We ran r2SCAN+rVV10 on monolayer In2Se3 with the α-In2Se3-type structure (at -1% biaxial strain, uniform polarization reversal at fixed lattice, starting with the fourfold metal below and sixfold above, s is the path length over all atoms) (remark: not checked against measurements) and found that its electrostatic potential difference Δφ at reaction coordinate s = 1.9 Å, vacuum above minus below is -0.61 V, its electrostatic potential difference Δφ at reaction coordinate s = 2.21 Å, vacuum above minus below is -0.35 V and its electrostatic potential difference Δφ at reaction coordinate s = 2.53 Å, vacuum above minus below is 0.00 V.